HSE06 on r2SCAN geometries run on amorphous In-Zn oxide (In:Zn = 1:5), Zn atom (bonded to 5 O; 3.39 Å from the defect) at interstitial H (charge -1; as H on metal; nearest metals Zn at 1.7 Å, Zn at 1.7 Å, Zn at 2.9 Å, Zn at 3.1 Å and Zn at 3.2 Å) (remark: such values missed their lab check; a learned potential made the glass; usually not the lowest form at this charge) finished: nuclear quadrupole coupling constant C_Q of ⁶⁷Zn = 24.6 MHz
RPBE//rev-vdW-DF2 run on reaction CH3C(CH2)CH2* → tmm* + H* on Al/Ru-terminated RuAl(110), tmm: trimethylenemethane (remark: not checked against measurements) finished: reaction energy for separately adsorbed reactants and products = 0.02 eV
DD-r2SCAN run on beta-Ga2O3 (space group C2/m), Zr on Ga's site next to a vacancy of Ga, on the Ga site with 4 O neighbours at a mean 1.84 Å and the Ga site with 6 O neighbours at a mean 2.00 Å, net spin 1 μB at charge -1 and 0 μB at charge -2, in a metastable form at charge -1 and -2 (remark: one charge is never the lowest (negative U); the host also self-traps holes; such barriers missed their lab check, and real ones can be far lower) finished: Marcus activation energy for hole capture by the defect in charge state -2 = 0.47 eV
HSE06 ΔSCF on r2SCAN geometries run on h-boron nitride, B-B pair (B_N–B_N), at the measured lattice, charge 0, atom: B with 4 B at 1.53 to 1.75 Å, part of the defect (remark: such values missed their lab check, which had only other elements) finished: B 1s binding energy shift with respect to the pristine bulk = -3.25 eV
RPBE//rev-vdW-DF2 run on cleavage of hydrogen from surface-bound CH₃NC(CH₃)N, with CH₃NC(CH₂)N and H both staying adsorbed, on NiAl(100) terminated by aluminum (remark: not checked against measurements) finished: reaction energy for separately adsorbed reactants and products = -0.34 eV
r2SCAN on r2SCAN+rVV10 geometries run on bare, unpassivated amorphous Al₂O₃, Cl atom (bonded to Si, and to Al of the surface) of intact adsorbed SiH2Cl2, coverage 0.90 per nm² (remark: one small patch, and a learned potential made the glass; at best metastable, as a reacted form is lower) finished: net Bader charge of the chlorine atom in the ground state = -0.78 e, Bader charge on Cl in the core-hole state, including the charge of the hole = -0.03 e, Bader electron gain ΔN of the adsorbate in response to core ionization (overestimates the transferred charge) = 0.11
HSE06 run on baddeleyite (zirconium oxide), Ti-F pair (Ti_Zr–Fᵢ), charge -2, spin 1/2, about C1 symmetry, nucleus: F with 3 Zr at 2.21 to 2.38 Å and 5 O at 2.30 to 2.53 Å, part of the defect, 3.26 Å from the atom with the most spin (remark: in a test radical the isotropic part was over 25% off the all-electron value) finished: Fermi contact hyperfine constant for ¹⁹F = -0.37 MHz, ¹⁹F dipolar hyperfine coupling T (A∥ = A_iso + 2T) = 3.10 MHz
LAK on r2SCAN geometries run on amorphous In-Zn oxide (In:Zn = 1:3), Zn atom (bonded to 4 O; 2.47 Å from the defect) at interstitial H (charge +1; as a hydroxyl; nearest metals Zn at 2.4 Å, Zn at 2.4 Å, Zn at 2.5 Å, Zn at 2.5 Å and In at 3.0 Å) (remark: such values missed their lab check; a learned potential made the glass; includes a lasting rearrangement of the glass) finished: nuclear quadrupole coupling constant C_Q of ⁶⁷Zn = 33.6 MHz
r2SCAN on r2SCAN+rVV10 geometries run on a-Al₃O₃N, reaction Al-O + NH3 → Al-NH2 + H-O of one molecule with one Al-O bond, at one 1.98 Å bond picked as typical, with the attacked Al bonded to 3 O and 2 N, and the leaving O to 3 Al at angles of 88° and 123° to the bond (remark: barely checked against measurements; a learned potential made the glass; other bonds change too; probably about 0.2 eV too low, to judge by coupled cluster on molecules; the search is unsure in glasses with a metal) finished: E_TS (vs. free gas + empty glass) = 3.23 eV
HSE06 run on C-type yttrium(III) oxide, Zn substitutional on Y, on the Y site with 6 O neighbours at a mean 2.28 Å, net spin 0 μB at charge -1 and 1 μB at charge -2 (remark: it has rearranged away from the named sites; one charge is never the lowest (negative U); from an extrapolated curve; such values missed their lab check) finished: lattice relaxation energy in charge state -2, starting from the relaxed structure of charge state -1 = 1.64 eV
PBE0-D3(BJ)//ωB97X-D3(BJ) run on gas-phase dissociative electron attachment e⁻ + Ni(allyl)(hfac) → Ni(allyl) + hfac⁻, hfac: hexafluoroacetylacetonato (remark: not checked against measurements) finished: minimum energy thermochemically required for the reaction at 0 K = 0.85 eV
rev-vdW-DF2 run on bis(ethylcyclopentadienyl)ruthenium on pristine titanium (0001), coverage 0.84 per nm², intact (remark: the same calculation in r2SCAN+rVV10 missed its lab check; the program warned about an electronic state; partly dissociated, with a bond stretched by over 18%; at best metastable, as a reacted form is lower in r2SCAN+rVV10) finished: electronic adsorption energy ΔE_ads, exothermic negative = -5.52 eV
PBE0-D3(BJ)/SMD//B3LYP-D4 with 12 explicit outer waters run on [In(H₂O)₆]³⁺(aq) + C₅H₈NO₂⁻(aq) ⇌ [In(C₅H₈NO₂)(H₂O)₄]²⁺(aq) + 2 H₂O, ligand, in any protonation state: L-prolinate (remark: the same calculation in ωB97M-V/SMD missed its lab check; the method's mean absolute error on like measurements is 3.3 log units) finished: binding constant expressed as log10 K at 25 °C = 10.5
HSE06 on r2SCAN geometries run on amorphous InGaZnO_x (In/Ga/Zn molar ratio 2/3/1), Ga atom (bonded to 4 O; 2.62 Å from the defect) at interstitial H (charge +1; as a hydroxyl; nearest metals Ga at 2.5 Å, Ga at 2.6 Å, Ga at 2.6 Å, Zn at 2.7 Å and In at 2.8 Å) (remark: such values missed their lab check; a learned potential made the glass) finished: C_Q(⁷¹Ga) = -14.3 MHz
r2SCAN+rVV10 run on non-polar orthorhombic HfO₂ (space group Pbcn) doped with 3.12 cat.% Be and charge-balanced by oxygen vacancies on 1.56% of oxygen sites, clamped to the polar phase's (001) plane at -2% biaxial strain, in its own lowest orientation, one quasi-random Hf31BeO63 cell (remark: not checked against measurements) finished: total energy difference with respect to the Pca2_1 ferroelectric film = 30.2 meV per formula unit
r2SCAN+rVV10 run on an O vacancy near the interface of amorphous Al2O3 on monolayer WSe2, 3.8 Å into the amorphous Al2O3 from interface 2, at a site bonded to 3 Al (remark: one site in one model; one charge is only metastable; not converged with the cell's size; a lower structure may be missing; the same calculation in HSE06 missed its lab check) finished: thermodynamic charge transition level ε(+2/+1) relative to the valence band maximum of monolayer WSe₂ = 1.86 eV
DD-PBE0 run on water molecule added to amorphous indium–gallium oxide (In:Ga = 1:5), either intact or as two hydroxyl groups (remark: a learned potential made the glass; not checked against measurements, and a related check on crystals missed) finished: σ over void-adjacent sites of E(2 OH) − E(molecule) = 0.26 eV
optB86b-vdW on r2SCAN geometries run on MoP (space group P-6m2), Ti migration by the vacancy mechanism, on Mo's site, paired with a vacancy of Mo (remark: not checked against measurements; a structure wasn't relaxed in its final electronic state) finished: solute–vacancy binding energy (positive = attractive) = 0.01 eV
PBEsol on HSE06 geometries run on cubic carbon (space group Fd-3m), As-Be pair (As_C–Be_C), charge 0, spin 1/2, about C3v symmetry finished: combined contribution of all arsenic atoms to the net spin magnetisation = 0.20 electrons, combined contribution of all beryllium atoms to the net spin magnetisation = 0.12 electrons, combined contribution of all carbon atoms to the net spin magnetisation = 0.67 electrons
DD-r2SCAN run on monoclinic hafnium dioxide (space group P2₁/c), Al-Nb pair (Al_Hf–Nb_Hf), in its lowest form at each charge (remark: the pair may not be bound; not checked against measurements) finished: V_rel (q = -2, E_F = VBM) = 0.7 Å3, relaxation volume at charge -2, Fermi level at the bottom of the conduction band = -1.8 Å3
r2SCAN+rVV10 run on rearranged form of bare C54-TiSi₂(001), after adsorbing 7.7 N per nm², 1.57 nm² cell (remark: a rebuilt layer, which a real surface needn't reach) finished: avg. Bader partial charge prior to modification, surface Si binding 1 added N = -0.63 e, mean net atomic charge (Bader) after modification, surface Si with 1 added N neighbors = 0.42 e, mean length of the intact back bonds to Si, Ti before the modification (surface Si bonded to 1 N of the added atoms) = 2.593 Å, mean length of the intact back bonds to Si, Ti after the modification (surface Si bonded to 1 N of the added atoms) = 2.602 Å
HSE06 ΔSCF on r2SCAN geometries run on amorphous Ga-Zn oxide (Ga:Zn = 1:2), O atom (neighbours Zn at 1.89 Å (which has 4 O), Zn at 1.93 Å (4 O), Zn at 1.98 Å (4 O), Zn at 2.07 Å (4 O); 3.54 Å from the defect) at an O vacancy holding two H (charge 0; as two H on metals; the missing O was bonded to 1 Ga and 3 Zn; nearest metals Ga at 1.8 Å, Zn at 2.1 Å, Zn at 2.2 Å, Zn at 3.1 Å and Zn at 3.2 Å) (remark: not checked against measurements; a learned potential made the glass; includes a lasting rearrangement of the glass) finished: O 1s BE shift vs. mean O BE of the defect-free film = -0.03 eV
r2SCAN+rVV10 run on a free-standing (0001) film of 2 cation layers cut from wurtzite (P63mc) AlN, 2×2 cell, with 3 × (OH⁻ added on the positive face and H⁺ added on the negative face) per 33 Å² cell (remark: not checked against measurements; it may have no barrier to the lower form; only metastable) finished: percentage change from bulk in the separation of cation layers 1 and 2 (labelled from the positively polarised face) = 0.4 %
G0W0@ωB97X-D3(BJ)//ωB97X-D3(BJ) run on gaseous Hf(OMe)4(OMe2), name: (dimethyl ether)tetramethoxohafnium (remark: not checked against measurements) finished: BE of occupied level 19 (levels counted from the highest, degeneracies grouped) = 29.4 eV, BE of occupied level 20 (levels counted from the highest, degeneracies grouped) = 32.6 eV